Computed values

r2SCAN+rVV10 gives Ba2InSbO (space group P21/m) a mean Ba Bader volume of 29.9 Å^3, a mean In Bader volume of 33.1 Å^3, a mean Sb Bader volume of 48.6 Å^3 and a mean O Bader volume of 18.0 Å^3.